Calculated properties

[r²SCAN+rVV10] C12H9Br2NO2S in P-1: gap slope with pressure = -39.9 meV/GPa, theoretical gap slope with log volume = 0.43 eV, theoretical least direct gap slope with log volume = 0.43 eV, hydrostatic bulk modulus = 10.7 GPa
[r²SCAN+rVV10] C18H32N8O2 in P-1: gap slope with pressure = -40.4 meV/GPa, theoretical gap slope with log volume = 0.54 eV, theoretical least direct gap slope with log volume = 0.52 eV, hydrostatic bulk modulus = 13.4 GPa
[r²SCAN+U] Cl4FeNa2 in Pbam: gap slope with pressure = -17.7 meV/GPa, theoretical gap slope with log volume = 0.55 eV, theoretical least direct gap slope with log volume = 0.48 eV, log moment slope with log volume = 0.01, hydrostatic bulk modulus = 31.2 GPa
[r²SCAN] BaAlSi4O3N5 in Cmc21: gap slope with pressure = 25.2 meV/GPa, theoretical gap slope with log volume = -3.70 eV, theoretical least direct gap slope with log volume = -2.92 eV, hydrostatic bulk modulus = 147 GPa
[r²SCAN] Ca2Ag3TaO6 in C2/m: gap slope with pressure = 11.3 meV/GPa, theoretical gap slope with log volume = -1.11 eV, theoretical least direct gap slope with log volume = -0.82 eV, hydrostatic bulk modulus = 98.3 GPa
[r²SCAN+U] O3PrV in P2_1/c (remark: 4f levels left out; 4f moments left out): gap slope with pressure = -8.5 meV/GPa, theoretical gap slope with log volume = 1.55 eV, theoretical least direct gap slope with log volume = 1.44 eV, log moment slope with log volume = 0.28, hydrostatic bulk modulus = 182 GPa
[r²SCAN+rVV10] SrCaSb in I4/mmm: gap slope with pressure = -71.9 meV/GPa, theoretical gap slope with log volume = 2.61 eV, theoretical least direct gap slope with log volume = 1.74 eV, hydrostatic bulk modulus = 36.3 GPa
[r²SCAN] Al3CuSe5 in P1: gap slope with pressure = 92.3 meV/GPa, theoretical gap slope with log volume = -4.20 eV, theoretical least direct gap slope with log volume = -4.20 eV, hydrostatic bulk modulus = 45.5 GPa
[r²SCAN] BBiGa2O6 in C2/c: gap slope with pressure = -4.0 meV/GPa, theoretical gap slope with log volume = 0.49 eV, theoretical least direct gap slope with log volume = 0.15 eV, hydrostatic bulk modulus = 120 GPa
[r²SCAN] O3Te in Pnma: gap slope with pressure = 56.0 meV/GPa, theoretical gap slope with log volume = -6.51 eV, theoretical least direct gap slope with log volume = -7.61 eV, hydrostatic bulk modulus = 116 GPa
[r²SCAN] Nd2O12W3 in C2/c (remark: 4f levels left out): gap slope with pressure = 18.7 meV/GPa, theoretical gap slope with log volume = -1.32 eV, theoretical least direct gap slope with log volume = -1.17 eV, hydrostatic bulk modulus = 70.5 GPa
[r²SCAN+rVV10] CrCuO4 in Imma: gap slope with pressure = -125 meV/GPa, theoretical gap slope with log volume = 6.31 eV, theoretical least direct gap slope with log volume = 5.59 eV, log moment slope with log volume = -0.03, hydrostatic bulk modulus = 50.4 GPa
[r²SCAN] B2Ba2O5 in P2_1/c: gap slope with pressure = 80.2 meV/GPa, theoretical gap slope with log volume = -4.90 eV, theoretical least direct gap slope with log volume = -4.91 eV, hydrostatic bulk modulus = 61.1 GPa
[r²SCAN+U] BaFeF5 in P21/c: gap slope with pressure = -23.3 meV/GPa, theoretical gap slope with log volume = 1.26 eV, theoretical least direct gap slope with log volume = 1.26 eV, log moment slope with log volume = 0.00, hydrostatic bulk modulus = 54.2 GPa
[r²SCAN] InLaO3 in P2_1/m: gap slope with pressure = 28.4 meV/GPa, theoretical gap slope with log volume = -2.03 eV, theoretical least direct gap slope with log volume = -2.01 eV, hydrostatic bulk modulus = 71.4 GPa
[r²SCAN+rVV10] AgCuSiTe4Zn in I-4: gap slope with pressure = 48.6 meV/GPa, theoretical gap slope with log volume = -2.68 eV, theoretical least direct gap slope with log volume = -2.68 eV, hydrostatic bulk modulus = 55.0 GPa
[r²SCAN] Ag2F6Zr in P2_1/c: gap slope with pressure = 18.6 meV/GPa, theoretical gap slope with log volume = -0.29 eV, theoretical least direct gap slope with log volume = 0.02 eV, hydrostatic bulk modulus = 15.5 GPa
[r²SCAN] tetragonal Ru2Si3 in P-4c2: gap slope with pressure = 0.1 meV/GPa, theoretical gap slope with log volume = -0.03 eV, theoretical least direct gap slope with log volume = -0.03 eV, hydrostatic bulk modulus = 216 GPa
[r²SCAN+rVV10] In(TeO3)Cl in P21/c: gap slope with pressure = 8.4 meV/GPa, theoretical gap slope with log volume = -0.35 eV, theoretical least direct gap slope with log volume = -0.54 eV, hydrostatic bulk modulus = 41.9 GPa
[r²SCAN+rVV10] ErMo(CN)8·4H2O in P4/nmm (remark: 4f levels left out; 4f moments left out): gap slope with pressure = -42.5 meV/GPa, theoretical gap slope with log volume = 1.58 eV, theoretical least direct gap slope with log volume = 1.27 eV, log moment slope with log volume = 0.18, hydrostatic bulk modulus = 37.1 GPa
[r²SCAN] HfO6SrTe in P-31c: gap slope with pressure = 41.0 meV/GPa, theoretical gap slope with log volume = -3.46 eV, theoretical least direct gap slope with log volume = -3.50 eV, hydrostatic bulk modulus = 84.3 GPa
[r²SCAN+rVV10] O6Pt2Sn in C2/m: gap slope with pressure = 8.0 meV/GPa, theoretical gap slope with log volume = -0.46 eV, theoretical least direct gap slope with log volume = 0.73 eV, hydrostatic bulk modulus = 57.0 GPa
[r²SCAN+rVV10] Cr2SeTe2 in R-3m: gap slope with pressure = -144 meV/GPa, theoretical gap slope with log volume = 4.61 eV, theoretical least direct gap slope with log volume = 2.63 eV, log moment slope with log volume = 0.21, hydrostatic bulk modulus = 32.0 GPa
[r²SCAN+rVV10] C4H5IN4O2 in P-1: gap slope with pressure = -168 meV/GPa, theoretical gap slope with log volume = 2.14 eV, theoretical least direct gap slope with log volume = 1.85 eV, hydrostatic bulk modulus = 12.8 GPa